Computed values

La<sub>2</sub>MnGe<sub>3</sub> (Pmm2) was studied in r2SCAN, where its electrons per atom (filled shells, Ge 4s) equals 1.4, its band centre from the Fermi level (filled shells, Ge 4s) equals -8.89 eV, its electrons per atom (filled shells, Ge 4p) equals 2.9 and its band centre from the Fermi level (filled shells, Ge 4p) equals -2.92 eV.
Within r2SCAN, VPd<sub>3</sub>Au<sub>2</sub> (Cmmm) is found to have an electrons per atom (filled shells, V 3d) of 3.7, a band centre from the Fermi level (filled shells, V 3d) of -1.86 eV, an electrons per atom (filled shells, Pd 4d) of 9.3, a band centre from the Fermi level (filled shells, Pd 4d) of -2.86 eV, an electrons per atom (filled shells, Au 5d) of 9.7 and a band centre from the Fermi level (filled shells, Au 5d) of -4.36 eV.
RaSr<sub>2</sub>P<sub>2</sub> (P-3m1) was studied in r2SCAN+rVV10, where its electrons per atom (filled shells, P 3p) equals 5.0 and its band centre from the valence band top (filled shells, P 3p) equals -0.61 eV.
Within r2SCAN+rVV10, C16H22N2O20P4Zn3 (P-1) is found to have an electrons per atom (filled shells, C 2p) of 2.7, a band centre from the valence band top (filled shells, C 2p) of -5.15 eV, an electrons per atom (filled shells, P 3p) of 1.3, a band centre from the valence band top (filled shells, P 3p) of -5.52 eV, an electrons per atom (filled shells, O 2p) of 5.0 and a band centre from the valence band top (filled shells, O 2p) of -3.41 eV.
Within r2SCAN, SrPtIn<sub>3</sub> (Pnma) is found to have an electrons per atom (filled shells, Pt 5d) of 9.1, a band centre from the Fermi level (filled shells, Pt 5d) of -3.44 eV, an electrons per atom (filled shells, In 5s) of 1.2, a band centre from the Fermi level (filled shells, In 5s) of -5.55 eV, an electrons per atom (filled shells, In 5p) of 2.2 and a band centre from the Fermi level (filled shells, In 5p) of -2.89 eV.
La<sub>8</sub>Ir<sub>5</sub>Ag (I-4) was studied in r2SCAN, where its electrons per atom (filled shells, La 5d) equals 2.1, its band centre from the Fermi level (filled shells, La 5d) equals -2.46 eV, its electrons per atom (filled shells, La 4f) equals 0.2, its band centre from the Fermi level (filled shells, La 4f) equals -2.12 eV, its electrons per atom (filled shells, Ir 5d) equals 8.1 and its band centre from the Fermi level (filled shells, Ir 5d) equals -2.46 eV.
CsTl<sub>2</sub>AgBr<sub>4</sub> (Cmcm) was studied in r2SCAN+rVV10, where its electrons per atom (filled shells, Cs 5p) equals 6.0, its band centre from the valence band top (filled shells, Cs 5p) equals -7.71 eV, its electrons per atom (filled shells, Tl 6s) equals 2.0, its band centre from the valence band top (filled shells, Tl 6s) equals -3.77 eV, its electrons per atom (filled shells, Tl 6p) equals 0.8 and its electrons per atom (filled shells, Ag 4d) equals 9.9.
Within r2SCAN, Nb<sub>3</sub>AsSe<sub>3</sub> (P6<sub>3</sub>/m) is found to have an electrons per atom (filled shells, Nb 4d) of 4.3, a band centre from the Fermi level (filled shells, Nb 4d) of -2.76 eV, an electrons per atom (filled shells, As 4s) of 1.5, a band centre from the Fermi level (filled shells, As 4s) of -11.72 eV, an electrons per atom (filled shells, As 4p) of 3.6 and a band centre from the Fermi level (filled shells, As 4p) of -3.75 eV.